First-principles data

Compound & Symmetry & Case & Functional & Electron affinity [eV] \\
\hline
CdZn$_2$S$_2$Se(11$\bar{2}$0) & R3m & 3.9-Å-thick slab & MVS & 3.03 \\
ordered Cd$_{0.25}$Zn$_{0.75}$Te(010) & Cm & 4.4-Å-thick slab & r²SCAN & 2.90 \\